compound & symmetry & method & V/N [Å³/atom] \\
\hline
Ta$_4$GaTe$_2$Se$_2$S$_4$ & No. 44 & MS1 & 22.9 \\
RhNi$_3$Pt & No. 8 & MACE-MPA-0 (machine-learned potential) & 12.7 \\